Calculations on the homogeneous gas reaction in which RuCl4 and BH3 swap ligands to yield RuHCl3 and BH2Cl with ωB97X-D3(BJ) (remark: a ground state's spin is unsure) yield a S(products) − S(reactants) at 298 K and 1 bar of 23.6 J/(mol K) and a vibrational zero-point term in ΔrH of 4.7 kJ mol⁻¹.
Calculations on atomic nitrogen on the (0001) surface of ruthenium precovered with 1.9 ethylcyclopentadienyl groups per square nanometer (1.59 nm² cell) with optB88-vdW//rev-vdW-DF2 (remark: the same calculation in rev-vdW-DF2 missed its lab check on clean surfaces) yield a formation energy referenced to gas-phase NH3 and H2 of -0.30 eV.